Computed values

RuS3O9 (space group Cc, no. 9) by DFT (r2SCAN) → splitting of the top two valence bands 0.00 eV
Rb2TiBr2Cl4 (space group I4/mmm, no. 139) by r2SCAN+rVV10 → splitting of the top two valence bands 0.00 eV
Fr2CaI2Cl2 (space group I4/mmm) by r2SCAN+rVV10 → splitting of the top two valence bands 0.00 eV
luzonite-type In3GaAs4 (space group P-43m) by r2SCAN+rVV10 → splitting of the top two valence bands 0.00 eV
Pb2UTeO8 (space group P2_1/c, no. 14) by DFT (r2SCAN) → splitting of the top two valence bands 0.19 eV
CsCu2H3 (space group Cmcm, no. 63) by DFT (r2SCAN) → splitting of the top two valence bands 0.00 eV
SrLaSe2F (space group P4/nmm, no. 129) by r2SCAN+rVV10 → splitting of the top two valence bands 0.00 eV
C6H11NO (space group C2/c, no. 15) by r2SCAN+rVV10 → splitting of the top two valence bands 0.02 eV
HI3O8 (space group P2_1/c, no. 14) by r2SCAN+rVV10 → splitting of the top two valence bands 0.00 eV
Ca4Ti3SnSi4O20 (space group P-1) by DFT (r2SCAN) → splitting of the top two valence bands 0.00 eV
CsBiHgCl6 (space group P312, no. 149) by r2SCAN+rVV10 → splitting of the top two valence bands 0.08 eV
Na4Tb3ScS8 (space group R-3m, no. 166) by DFT (r2SCAN) → splitting of the top two valence bands 0.00 eV
Mg2Ga2Se3S2 (space group P-3m1, no. 164) by r2SCAN+rVV10 → splitting of the top two valence bands 0.00 eV
KCe(CO3)(PO4) (space group P2_1, no. 4) by DFT (r2SCAN) → splitting of the top two valence bands 0.00 eV
Tl2Cd2UO6 (space group C2/m, no. 12) by DFT (r2SCAN) → splitting of the top two valence bands 0.62 eV
SrSnF6 (space group R-3, no. 148) by DFT (r2SCAN) → splitting of the top two valence bands 0.00 eV
CsTl2HCl4 (space group Fmm2, no. 42) by r2SCAN+rVV10 → splitting of the top two valence bands 0.50 eV
CaGeSe2 (space group Pmc2_1, no. 26) by DFT (r2SCAN) → splitting of the top two valence bands 0.04 eV
C11H15Cl6NO3 (space group P21) by r2SCAN+rVV10 → splitting of the top two valence bands 0.06 eV
skutterudite Sn3Ir2Te3 by r2SCAN+rVV10 → splitting of the top two valence bands 0.77 eV
K3ScV2O8 (space group P-3m1, no. 164) by DFT (r2SCAN) → splitting of the top two valence bands 0.00 eV
Cs2RbPb2Cl7 (space group I4/mmm, no. 139) by r2SCAN+rVV10 → splitting of the top two valence bands 0.29 eV
NaNF (space group P2_1/c, no. 14) by DFT (r2SCAN) → splitting of the top two valence bands 0.01 eV
KLi2YCl6 (space group R3, no. 146) by r2SCAN+rVV10 → splitting of the top two valence bands 0.00 eV
CsSbH2Br8 (space group P-1, no. 2) by r2SCAN+rVV10 → splitting of the top two valence bands 0.05 eV
Li2(NH3BH3)(BH4)2 (space group Pnma, no. 62) by DFT (r2SCAN) → splitting of the top two valence bands 0.00 eV
TlAcCl (space group R-3m, no. 166) by r2SCAN+rVV10 → splitting of the top two valence bands 0.11 eV
Cs3BrCl2 (space group P-3m1, no. 164) by r2SCAN+rVV10 → splitting of the top two valence bands 0.00 eV
KBiCl6 (space group P1, no. 1) by r2SCAN+rVV10 → splitting of the top two valence bands 0.31 eV
LiBiHgF6 (space group P-31c, no. 163) by DFT (r2SCAN) → splitting of the top two valence bands 0.38 eV
NaY(SeO3)2 (space group Pna21) by DFT (r2SCAN) → splitting of the top two valence bands 0.00 eV
Cu3VTe2S2 (space group Cmm2) by DFT (r2SCAN) → splitting of the top two valence bands 0.01 eV